| compound | symmetry | system | theory | mean distance to the nearest neighbour [Å] | distance between the film's outermost nuclei [Å] | shortest distance between two atoms [Å] |
|---|---|---|---|---|---|---|
| PtHfGe2 | Pmn21, No. 31 | (100) surface plane, 7.7 Å slab | GGA-PBE | 2.614 | 6.224 | 2.460 |